DFT results

1. an As dangling bond (backed by two Ga and one In) with O in place of the As near the interface of Al2O3 on In0.5Ga0.5As(110), 1.0 Å into the In0.5Ga0.5As from interface 2, the lower (110) face of In0.5Ga0.5As against Al2O3: r2SCAN (remark: one site in one model; shallow levels aren't counted; a nearby site is lower; a lower state of another sort isn't counted; includes a wider rearrangement of the stack) charge state stable throughout the band gap of In0.5Ga0.5As 0.00 e